Computed values

Task: estimate the PBEsol result for Ca2SrTe3 [P-3m1].
Answer: calculated E_gap 1.39 eV

Task: estimate the HSE06 result for Be2SbN3 [Cmc2_1].
Answer: calculated E_gap 3.15 eV